Calculated properties

Formula; Space group; Functional; Result
GeZr; Fm-3m; PET-OMAD-S (machine-learned potential); "arithmetic mean of the Voigt and Reuss shear moduli 47.58 GPa; aggregate Young's modulus Y (VRH) 125.4 GPa; stiffness matrix element C11 280.9 GPa; stiffness matrix element C12 31.32 GPa; stiffness matrix element C44 21.61 GPa; Voigt-Reuss-Hill Poisson ratio ν_VRH 0.318"
As5Ga8PSb2; R3m; PET-OMAD-S+D3(BJ) (machine-learned potential); "arithmetic mean of the Voigt and Reuss shear moduli 35.86 GPa; aggregate Young's modulus Y (VRH) 91.14 GPa; stiffness matrix element C11 119.6 GPa; stiffness matrix element C12 41.53 GPa; stiffness matrix element C13 35.08 GPa; stiffness matrix element C33 134.3 GPa"
BeGeSb2; I-42d; r²SCAN; "arithmetic mean of the Voigt and Reuss shear moduli 41.23 GPa; aggregate Young's modulus Y (VRH) 100.1 GPa; stiffness matrix element C11 98.84 GPa; stiffness matrix element C12 39.20 GPa; stiffness matrix element C13 37.00 GPa"
Cu2I6Te; R-3; PET-OMat-S+D3(BJ) (machine-learned potential); "arithmetic mean of the Voigt and Reuss shear moduli 8.69 GPa; aggregate Young's modulus Y (VRH) 22.53 GPa; stiffness matrix element C11 43.01 GPa; stiffness matrix element C12 18.05 GPa; stiffness matrix element C13 8.43 GPa; stiffness matrix element C33 22.82 GPa"